We ran r²SCAN with spin–orbit coupling on electron carriers in hexagonal ZnMoN2 [P63mc] (remark: The undoped crystal's own electrons and holes change the coefficient by 10 μV/K or more up to 10¹⁹ per cm³ at 300 K, up to 10²⁰ at 600 K and up to 10²⁰ at 900 K, and the second set's often at heavier doping and lower temperature too. Those values hang on the gap, and on giving electrons and holes the same relaxation time. r2SCAN usually makes a gap too narrow. HSE06 gives these bands a gap of 0.53 eV) and found that its peak τ-scaled power factor σS²/τ at room temperature is 17 ×10¹⁰ W/(m K² s), its peak τ-scaled power factor σS²/τ at 600 K is 52 ×10¹⁰ W/(m K² s) and its peak τ-scaled power factor σS²/τ at 900 K is 91 ×10¹⁰ W/(m K² s).
We ran r²SCAN+rVV10 and r²SCAN on monoclinic ZnIn2Te2Se2 [C2] and found that its single-crystal elastic constant C44 is 24.9 GPa, its single-crystal elastic constant C55 is 10.3 GPa, its single-crystal elastic constant C66 is 23.4 GPa, its single-crystal elastic constant C15 is -0.1 GPa, its single-crystal elastic constant C25 is -0.1 GPa and its single-crystal elastic constant C35 is 0.9 GPa.
We ran r²SCAN+U on orthorhombic MnInGaO4 [Imma] (300 K) and found that its lattice component of thermal conductivity (κl) is 19 W/(m K), its lattice thermal conductivity without isotope scattering is 19 W/(m K), its lattice thermal conductivity κL for 100 nm grains is 8.0 W/(m K), its thermal diffusivity α (lattice only) is 6.9 mm²/s, its CV is 2.78 MJ/(m³ K) and its heat-capacity-weighted mean anharmonic linewidth relative to frequency (%) is 1.6.
We ran DFT-r2SCAN on Cu3MnSe2S2 [C2] and found that its ω_max is 345 cm^-1, its phonon band centre is 171 cm^-1, its equivalent Debye temperature for the first phonon frequency moment is 328 K, its widest phononic band gap is 36 cm^-1, its vibrational energy at 0 K is 31.8 meV per atom and its specific heat cv at 298 K is 0.398 J/g·K.
We ran r²SCAN+rVV10 on trigonal strontium astatide (SrAt2) [P-3m1] and found that its one-dimensional rms displacement of Sr atoms at 298 K is 0.176 Å and its one-dimensional rms displacement of At atoms at 298 K is 0.178 Å.
We ran r²SCAN+rVV10 on mackinawite (FeS) [P4/nmm] (at 300 K) and found that its frequency at which the normalised accumulated lattice thermal conductivity for 100 nm crystallites reaches 50% is 68 cm^-1 and its frequency at which the normalised accumulated lattice thermal conductivity for 100 nm crystallites reaches 90% is 151 cm^-1.
When tetragonal MgAl2 [I41/amd] is calculated with DFT-r2SCAN, the room-temperature resistivity is 6 μΩ-cm.
When SrV2O6 [Pnma] is calculated with DFT-r2SCAN, the ion-clamped dielectric constant is 4.33, the ionic dielectric constant is 11.3, the refraction index is 2.08, the optical birefringence is 0.244, the optical reflectivity at photon energies below Eg is 0.123 and the electronic dipole polarizability is 14.1 Å³ per formula unit.
We ran HSE06 with spin–orbit coupling on holes in Y4N2Te2S [C2/m] and found that its S (900 K, doping 1e+18 cm⁻³) is 632 μV/K, its S (900 K, doping 1e+19 cm⁻³) is 434 μV/K, its S (900 K, doping 1e+20 cm⁻³) is 243 μV/K and its S (900 K, doping 1e+21 cm⁻³) is 105 μV/K.
We ran r²SCAN+rVV10 on orthorhombic C8H5KO4 [Pca21] and found that its phonon free energy at 50 K is 180 meV per atom, its phonon free energy at 100 K is 178 meV per atom, its phonon free energy at 200 K is 172 meV per atom, its phonon free energy at 298 K is 161 meV per atom, its phonon free energy at 600 K is 106 meV per atom and its phonon free energy at 1000 K is -5 meV per atom.
We ran DFT-r2SCAN on orthorhombic Ga2SiO4F2 [Pnma] (300 K) and found that its median MFP of heat-carrying phonons is 100 nm, its median group speed of heat-conducting phonon modes is 4.0 km s⁻¹ and its median relaxation time of heat-carrying phonons is 23 ps.
When electron carriers in brannerite-type magnesium metavanadate is calculated with r²SCAN with spin–orbit coupling, the S (300 K, doping 1e+18 cm⁻³) is -778 μV/K, the S (300 K, doping 1e+19 cm⁻³) is -579 μV/K, the S (300 K, doping 1e+20 cm⁻³) is -382 μV/K and the S (300 K, doping 1e+21 cm⁻³) is -189 μV/K.
When rhombohedral LaMg3Sb3 [R-3] is calculated with r²SCAN and r²SCAN+rVV10, the wavenumber of the highest-lying longitudinal polar phonon is 266 cm^-1.
When W7MoSe16 [P-6m2] is calculated with r²SCAN+rVV10 and r²SCAN, the peak center of the strongest Raman line is 254 cm^-1, the strongest Raman peak area as % of total spectral area is 69, the Raman efficiency (strongest line) is 2800 ×10⁻⁹ per cm per sr, the spectrally integrated Raman efficiency (all bands) is 4100 ×10⁻⁹ per cm per sr and the average high-frequency dielectric constant ε∞ is 11.86.
We ran PBEsol with spin–orbit coupling on hexagonal Co3SnGe2 [P6/mmm] and found that its room-temperature resistivity is 9 μΩ-cm.
We ran r²SCAN with spin–orbit coupling on cubic InAl3Sb4 [P-43m] (remark: The undoped crystal's own electrons and holes change the coefficient by 10 μV/K or more up to 10¹⁸ per cm³ at 900 K, and the second set's often at heavier doping and lower temperature too. Those values hang on the gap, and on giving electrons and holes the same relaxation time. r2SCAN usually makes a gap too narrow. HSE06 gives these bands a gap of 1.27 eV) and found that its σ/τ (undoped, 600 K) is 0.00024 ×10¹⁸ per Ω m s and its σ/τ (undoped, 900 K) is 0.012 ×10¹⁸ per Ω m s.